Computed values

r2SCAN shifted to the HSE06 gap run on Cu2InAlS4 (#121) finished: static refractive index n(0) = 2.49, ε_inf = 6.20, 589 nm refractive index = 2.71, long-wavelength Δn = 0.040, birefringence Δn at 589 nm = 0.177, threshold energy for direct absorption of 1 per micrometer = 1.80 eV
r2SCAN shifted to the HSE06 gap run on Er3BeCrS7 (#173) finished: static refractive index n(0) = 2.63, ε_inf = 6.91, 589 nm refractive index = 2.94, long-wavelength Δn = 0.064, birefringence Δn at 589 nm = 0.193, threshold energy for direct absorption of 1 per micrometer = 2.14 eV
r2SCAN shifted to the HSE06 gap run on KGaMo2O8 (#15) finished: static refractive index n(0) = 1.85, ε_inf = 3.44, 589 nm refractive index = 1.89, long-wavelength Δn = 0.038, birefringence Δn at 589 nm = 0.039, Abbe number = 31
r2SCAN shifted to the HSE06 gap run on Mg2BiH (#62) finished: static refractive index n(0) = 3.55, ε_inf = 12.6, 589 nm refractive index = 4.96, long-wavelength Δn = 0.264, birefringence Δn at 589 nm = 0.704, threshold energy for direct absorption of 1 per micrometer = 1.36 eV
r2SCAN+rVV10 shifted to the HSE06 gap run on Rb3Ce2PuSe6 (#12) finished: static refractive index n(0) = 2.07, ε_inf = 4.28, 589 nm refractive index = 2.14, long-wavelength Δn = 0.124, birefringence Δn at 589 nm = 0.153, threshold energy for direct absorption of 1 per micrometer = 2.79 eV
r2SCAN+U shifted to the HSE06 gap run on RbCrSnO4 (Pm) finished: static refractive index n(0) = 1.82, ε_inf = 3.30, 589 nm refractive index = 1.85, long-wavelength Δn = 0.142, birefringence Δn at 589 nm = 0.156, Abbe number = 34
r2SCAN+rVV10 shifted to the HSE06 gap run on C26H24Cd2N6O14 (#2) finished: static refractive index n(0) = 1.72, ε_inf = 2.95, 589 nm refractive index = 1.76, long-wavelength Δn = 0.343, birefringence Δn at 589 nm = 0.390, Abbe number = 19
r2SCAN+rVV10 shifted to the HSE06 gap run on Cu2IBr3 (#6) finished: static refractive index n(0) = 2.85, ε_inf = 8.10, 589 nm refractive index = 2.36, long-wavelength Δn = 1.545, birefringence Δn at 589 nm = 1.410, threshold energy for direct absorption of 1 per micrometer = 1.29 eV
r2SCAN shifted to the HSE06 gap with spin–orbit coupling run on K3TaPo2Se2 (#42) finished: static refractive index n(0) = 2.36, ε_inf = 5.55, 589 nm refractive index = 2.72, long-wavelength Δn = 0.190, birefringence Δn at 589 nm = 0.302, threshold energy for direct absorption of 1 per micrometer = 1.65 eV
r2SCAN shifted to the HSE06 gap run on RaRuF6 (#166) finished: static refractive index n(0) = 1.65, ε_inf = 2.72, 589 nm refractive index = 1.68, long-wavelength Δn = 0.026, birefringence Δn at 589 nm = 0.032, threshold energy for direct absorption of 1 per micrometer = 2.50 eV
r2SCAN+U shifted to the HSE06 gap run on Li3MnSbO6 (#5) finished: static refractive index n(0) = 1.99, ε_inf = 3.95, 589 nm refractive index = 2.05, long-wavelength Δn = 0.158, birefringence Δn at 589 nm = 0.182, Abbe number = 22
r2SCAN+rVV10 shifted to the HSE06 gap run on C2H5N5 (#14) finished: static refractive index n(0) = 1.72, ε_inf = 2.97, 589 nm refractive index = 1.75, long-wavelength Δn = 0.306, birefringence Δn at 589 nm = 0.326, Abbe number = 40
r2SCAN+U shifted to the HSE06 gap run on CoTi(PO4)2 (#2) finished: static refractive index n(0) = 1.87, ε_inf = 3.49, 589 nm refractive index = 1.92, long-wavelength Δn = 0.067, birefringence Δn at 589 nm = 0.079, Abbe number = 20
r2SCAN shifted to the HSE06 gap run on lithium tantalate (LiTaO3) (#62) finished: static refractive index n(0) = 2.13, ε_inf = 4.52, 589 nm refractive index = 2.18, long-wavelength Δn = 0.029, birefringence Δn at 589 nm = 0.034, Abbe number = 27; vs experiment: LiTaO3 (R3c): refractive index 2.176 (single crystal, n0), electronic permittivity 4.73 (single crystal, at 500 nm, in the basal plane, square of index near 500 nm, not long-wavelength limit), size of the birefringence 0.002 (stoichiometric, negative sign)
r2SCAN shifted to the HSE06 gap run on KTb(SeO4)2 (P-3) finished: static refractive index n(0) = 1.63, ε_inf = 2.66, 589 nm refractive index = 1.65, long-wavelength Δn = 0.033, birefringence Δn at 589 nm = 0.034, Abbe number = 54
r2SCAN+U shifted to the HSE06 gap run on K17Fe5O16 (#8) finished: static refractive index n(0) = 1.72, ε_inf = 2.97, 589 nm refractive index = 1.77, long-wavelength Δn = 0.014, birefringence Δn at 589 nm = 0.015, Abbe number = 21
r2SCAN+rVV10 shifted to the HSE06 gap run on Na2SrPaS4 (#119) finished: static refractive index n(0) = 2.14, ε_inf = 4.57, 589 nm refractive index = 2.24, long-wavelength Δn = 0.038, birefringence Δn at 589 nm = 0.074, threshold energy for direct absorption of 1 per micrometer = 2.39 eV
r2SCAN+U shifted to the HSE06 gap run on CeAl2CmO6 (Imm2) finished: static refractive index n(0) = 2.00, ε_inf = 3.99, 589 nm refractive index = 2.03, long-wavelength Δn = 0.029, birefringence Δn at 589 nm = 0.029, Abbe number = 51
r2SCAN+rVV10 shifted to the HSE06 gap run on CsTlSnS3 (#2) finished: static refractive index n(0) = 2.27, ε_inf = 5.16, 589 nm refractive index = 2.43, long-wavelength Δn = 0.171, birefringence Δn at 589 nm = 0.219, Abbe number = 9.4
r2SCAN shifted to the HSE06 gap run on SrAcON (#123) finished: static refractive index n(0) = 2.33, ε_inf = 5.42, 589 nm refractive index = 2.47, long-wavelength Δn = 0.102, birefringence Δn at 589 nm = 0.391, threshold energy for direct absorption of 1 per micrometer = 1.19 eV
r2SCAN+U shifted to the HSE06 gap run on ZnMnP2O7 (P-1) finished: static refractive index n(0) = 1.68, ε_inf = 2.83, 589 nm refractive index = 1.70, long-wavelength Δn = 0.028, birefringence Δn at 589 nm = 0.029, Abbe number = 67
r2SCAN+rVV10 shifted to the HSE06 gap run on Ac2GeBr2 (#166) finished: static refractive index n(0) = 3.02, ε_inf = 9.14, 589 nm refractive index = 2.71, long-wavelength Δn = 0.617, birefringence Δn at 589 nm = 0.907, threshold energy for direct absorption of 1 per micrometer = 0.96 eV
r2SCAN+rVV10 shifted to the HSE06 gap run on Na3LaS3 (#148) finished: static refractive index n(0) = 2.03, ε_inf = 4.11, 589 nm refractive index = 2.12, long-wavelength Δn = 0.023, birefringence Δn at 589 nm = 0.027, Abbe number = 16
r2SCAN shifted to the HSE06 gap run on RbY(TeO3)2 (#62) finished: static refractive index n(0) = 1.86, ε_inf = 3.45, 589 nm refractive index = 1.90, long-wavelength Δn = 0.099, birefringence Δn at 589 nm = 0.112, Abbe number = 29
r2SCAN+rVV10 shifted to the HSE06 gap run on Li2ScNpTe4 (#10) finished: static refractive index n(0) = 3.01, ε_inf = 9.04, 589 nm refractive index = 2.77, long-wavelength Δn = 0.450, birefringence Δn at 589 nm = 0.487, threshold energy for direct absorption of 1 per micrometer = 0.96 eV
r2SCAN+rVV10 shifted to the HSE06 gap run on C18H11BrCl2N2O (#2) finished: static refractive index n(0) = 1.88, ε_inf = 3.54, 589 nm refractive index = 1.97, long-wavelength Δn = 0.336, birefringence Δn at 589 nm = 0.445, Abbe number = 11
r2SCAN shifted to the HSE06 gap run on barium pyrovanadate (Ba2V2O7) (#12) finished: static refractive index n(0) = 1.87, ε_inf = 3.48, 589 nm refractive index = 1.91, long-wavelength Δn = 0.082, birefringence Δn at 589 nm = 0.088, Abbe number = 27
r2SCAN+U shifted to the HSE06 gap run on Ba3U2NpO9 (C2/m) finished: static refractive index n(0) = 2.09, ε_inf = 4.35, 589 nm refractive index = 2.19, long-wavelength Δn = 0.035, birefringence Δn at 589 nm = 0.100, threshold energy for direct absorption of 1 per micrometer = 2.34 eV
r2SCAN+U shifted to the HSE06 gap run on trirutile nickel tantalate finished: static refractive index n(0) = 2.19, ε_inf = 4.78, 589 nm refractive index = 2.25, long-wavelength Δn = 0.086, birefringence Δn at 589 nm = 0.088, Abbe number = 26
r2SCAN+U shifted to the HSE06 gap run on gamma-LiV2O5 finished: static refractive index n(0) = 2.19, ε_inf = 4.80, 589 nm refractive index = 2.67, long-wavelength Δn = 0.415, birefringence Δn at 589 nm = 1.314, threshold energy for direct absorption of 1 per micrometer = 2.22 eV
r2SCAN+rVV10 shifted to the HSE06 gap run on Sr3OTe2 (#15) finished: static refractive index n(0) = 2.21, ε_inf = 4.90, 589 nm refractive index = 2.34, long-wavelength Δn = 0.046, birefringence Δn at 589 nm = 0.059, Abbe number = 12
r2SCAN+rVV10 shifted to the HSE06 gap run on C15H12ClNO5 (#2) finished: static refractive index n(0) = 1.80, ε_inf = 3.25, 589 nm refractive index = 1.87, long-wavelength Δn = 0.462, birefringence Δn at 589 nm = 0.538, Abbe number = 15